According to PET-OMat-S (machine-learned potential), a neutral Te vacancy in GaSc6Te2 in P-62m (27-atom cell, from the pure elements) has an E_f of 3.92 eV.
At the DFT-PBE level, a neutral Mo vacancy in MgH2MoO5 in P-1 (36-atom cell, from the pure elements) shows an E_f of 10.96 eV.
According to DFT-PBE, a neutral C antisite on the Si site (site 3 of 3) in SnSiC2 in P3m1 (36-atom cell, from the pure elements) (remark: doubtful: it includes the strain energy of another functional's geometry) has an E_f of 4.62 eV.
According to DFT-PBE, a neutral Al vacancy in GaAlO3 in R-3 (40-atom cell, from the pure elements) (remark: doubtful: it includes the strain energy of another functional's geometry) has an E_f of 11.89 eV.